Simulation summary

oxygen vacancy near the a-La$_2$O$_3$/a-SiO$_2$ interface, 2.4 Å into the amorphous La2O3 from interface 1, total charge 0, reaction: the O vacancy + H2 → 2 H on its cations / HSE06 (remark: one path at one site in one model; a doubtful saddle; no saddle lies above both ends; a lower spin state wasn't relaxed; not checked against measurements) / energy of the transition state relative to the final state 1.74 eV
fluorinated bixbyite In$_2$O$_3$(111) with 3.4 F/nm², ligand transfer F* + AlCl(CH3)2 → CH3* + AlFCl(CH3), which hands CH3 to a top In atom (originally bonded to 3 O and 3 F; already with 2 CH3 in place of as many F; already 2.7 Å from its original site), 1.78 nm² cell / ωB97M-V//r²SCAN+rVV10 (remark: r2SCAN+rVV10 missed its lab check on barriers; other bonds change too; the barrier may be largely the molecule's release from another site) / reverse barrier from the adsorbed products 1.30 eV
2×1-reconstructed Ge(001), otherwise H-terminated, reaction SiHCl3(g) → SiHCl2* + Cl* (dissociative adsorption; SiHCl2 goes to the Ge atom and Cl to the B atom) at the two atoms of one dimer (bare Ge and bare B), 2.56 nm² cell / rev-vdW-DF2//r²SCAN+rVV10 (remark: r2SCAN+rVV10 missed its lab check on barriers; its electronic state is in doubt) / ΔE‡_rev 1.42 eV
an O vacancy near the interface of SiO2 on the polar faces of GaN, 6.1 Å into the amorphous SiO2 from interface 1, the Ga face, (0001), of GaN against SiO2, total charge 0, reaction: Si-Si + a free H atom → Si• + H-Si, or a bridge of H / r²SCAN (remark: one path at one site in one model; a doubtful saddle; no saddle lies above both ends; not checked against measurements) / energy of the transition state relative to the final state 1.97 eV
4H-polytype SiC(000$\bar{1}$) with one F atom bonded to each outermost C, etch step F(g) → F (on its neighbour Si), with the surface's C-Si parted (the first reaction of F• near the C-Si back bond of (*Si)3CF), 0.98 nm² cell / HSE06-D3(BJ)//r²SCAN+rVV10 (remark: this method missed its lab check on barriers; another bond may react more easily; its electronic state is in doubt; on the hexagonally stacked one of this polytype's two terraces; semilocal DFT tends to lower or remove radicals' barriers) / activation barrier in the reverse direction 1.64 eV
AlN(10$\bar{1}$0) surface with one terminal Al-F bond per top-layer Al and one terminal N-H bond per top-layer N, etch step *Al + *NH2 + HF(g) → *Al-F + NH3(g) (HF turning NH2 into NH3; once the site has reacted with 1 HF), 0.93 nm² cell / HSE06-D3(BJ)//r²SCAN+rVV10 (remark: not checked against measurements; a higher saddle may lie on the way; the saddle covers only a later part of the step; the saddle covers only part of the step) / reverse barrier from the adsorbed products 1.60 eV
β-Ga$_2$O$_3$(010) without adsorbates, reaction TiCl4 → TiCl3* + Cl* (dissociative adsorption), 1.37 nm² cell / r²SCAN+rVV10 (remark: this method missed its lab check on barriers; a higher saddle may lie on the way; a lower path may exist; other bonds change too; the saddle covers only a later part of the step; the saddle covers only part of the step) / ΔE‡_rev 0.54 eV
bare (110) surface of GaP, etch step *PH2 + *PH → *P + PH3(g) (PH3 forming from PH2 and a neighbouring PH; once the site has reacted with 3 HBr), 1.25 nm² cell / rev-vdW-DF2//r²SCAN+rVV10 (remark: not checked against measurements; the initial surface may have a lower form; the product's form varies between like surfaces) / reverse barrier from the adsorbed products 0.80 eV
an O vacancy near the interface of nitrided SiO2 on the polar faces of 4H-SiC, 0.6 Å into the amorphous SiO2 from interface 2, the C face, (000-1), of 4H-SiC against nitrided SiO2, total charge 0, reaction: Si-C + H2O → Si-OH + H-C / RPBE (remark: one path at one site in one model; an end point may not be fully relaxed; may include a change elsewhere in the stack; not checked against measurements) / energy of the transition state relative to the final state 1.87 eV
O-vacancy defect near the interface of an amorphous HfO$_2$ film on amorphous SiO$_2$ (model #2), 1.2 Å into the amorphous SiO2 from interface 1, total charge 0, reaction: Si-Si + H2 → Si-H + H-Si / r²SCAN (remark: one path at one site in one model; an end point may not be fully relaxed; may include a change elsewhere in the stack; the products have a lower arrangement; not checked against measurements) / energy of the transition state relative to the final state 1.95 eV / energy of reaction (final minus initial state) 0.48 eV
H-terminated Si(100)-(2×1), one H per dimer atom, etch step F2(g) → 2 F (together on a further Si), with the surface's Si-Si and Si-H parted, and Si-H formed (the first reaction of F2 near the Si-Si dimer bond of (*Si)2(*SiH)SiF), 1.18 nm² cell / r²SCAN+rVV10 (remark: this method missed its lab check on barriers; another bond may react more easily; other bonds change too; the saddle may be that of another motion) / activation barrier in the reverse direction 7.39 eV
GeO$_2$/Ge(001) interface with a nearby oxygen vacancy, 1.9 Å into the amorphous GeO2 from interface 1, total charge +1, reaction: Ge-H-Ge → Ge-Ge + H on a nearby anion / HISS (remark: one path at one site in one model; the products have a lower arrangement; not checked against measurements) / energy of the transition state relative to the final state 2.56 eV / energy of reaction (final minus initial state) -0.83 eV